First-principles data

According to PBEsol on HSE06 geometries, a barium–tungsten defect pair (BaHf–WHf) in monoclinic HfO2 (charge -2, spin 1, about C1 symmetry, nucleus: Hf with 7 O at 2.04 to 2.24 Å, 3.35 Å from the atom with the most spin) (remark: hardly checked against measurements for such a metal; the isotropic part lacks core polarization) has a ¹⁷⁷Hf Fermi contact hyperfine interaction of 10.4 MHz and a dipolar ¹⁷⁷Hf hyperfine coupling constant T (A∥ = a_iso + 2T) of 0.28 MHz.